Computed values

MgAg2Cu, (100) film, about 10 Å thick ({110} on the underlying tetragonal axes), with Au for the outermost Ag / LDA / work function Φ: 4.5 eV
dicobalt germanide (Co2Ge) (P4/nmm), (001) slab, 11.7 Å slab / HSE06 (remark: doubtful) / work function Φ: 4.5 eV